Compound	Space group	Method	Theoretical band gap [eV]
Mn2AlGe	I4mm	HSEsol	0.00